DFT results

Within DFT (r2SCAN), WRu₃ in P6₃/mmc is found to have a modulus of rigidity of 173 GPa and an E of 443 GPa.

K₅InS₄(110) surface in Pbca was studied in r2SCAN+rVV10 (remark: perhaps lowered by a distortion), where its γ_surf equals 0.35 J m-2.